{"compound": "beta-N4Sn3", "system": "(0001) surface, 6.9-Å-thick slab", "method": "GGA-PBE", "electron affinity [eV]": 5.08}
{"compound": "ordered Ba0.75Ca0.25FCl", "space_group": "I4mm", "system": "neutral point defect Vac_Cl (13-fold site), supercell size: 24 atoms", "method": "r²SCANh+D4", "calculated widest gap near the Fermi level [eV]": 4.736, "calculated gap between filled and empty levels [eV]": 1.290, "net spin moment of the cell [μB]": 1, "largest spin moment on one atom [μB]": 0.019}